Q: What does r²SCAN give for Pd₂SrGeSb in P4/nmm?
A: The volume-specific absorption cross-section σ_abs/V of a small sphere in H₂O (400–700 nm) is 38 μm²/μm³ and the volume-specific absorption cross-section σ_abs/V of a small sphere in H₂O (700–1350 nm) is 5.4 μm²/μm³.

Q: What does r²SCAN give for Nb₄Zr in C2/m?
A: The reflectance at 450 nm is 53 %, the reflectance at 550 nm is 52 %, the reflectance at 633 nm is 58 % and the reflectance at 650 nm is 60 %.